DFT results

HSE06 gives β-MoGe2 (I4/mmm) (+1.6% uniaxial strain along [001], other dimensions held) an average DOS within approximately ±0.2 eV of the Fermi level of 0.095 states/eV per atom, an energy relative to the unstrained structure of 4.613 meV per atom and a uniaxial normal stress (compression negative) of 5.985 GPa. vdW-DF2 gives MgHfBi (P4/nmm) an average DOS within approximately ±0.2 eV of the Fermi level of 0.387 states/eV per atom. TM gives ZrMoSe3Te (No. 156) an average DOS within approximately ±0.2 eV of the Fermi level of 0.335 states/eV per atom. SCAN predicts that MgHfIrAl (No. 216) (on the lattice of MgHfIrGa) has an average DOS within approximately ±0.2 eV of the Fermi level of 0.180 states/eV per atom and a Fermi velocity averaged over the Fermi surface of 3.177 10⁵ m/s. v2-sregTM predicts that Sc2MnNi2Sn (No. 164) has an average DOS within approximately ±0.2 eV of the Fermi level of 0.698 states/eV per atom, a spin polarization near E_F of -13.24 % and a largest on-site spin moment of 3.642 μ_B. LAK predicts that Ti2SnN (No. 166) (on the lattice of Ti2GeN) has an average DOS within approximately ±0.2 eV of the Fermi level of 0.758 states/eV per atom and a Fermi velocity averaged over the Fermi surface of 3.802 10⁵ m/s. HSE06 predicts that LaAuGa6 (No. 123) (at 20 GPa) has an average DOS within approximately ±0.2 eV of the Fermi level of 0.164 states/eV per atom. SOGGA predicts that Zn3Cu (No. 194) has an average DOS within approximately ±0.2 eV of the Fermi level of 0.246 states/eV per atom.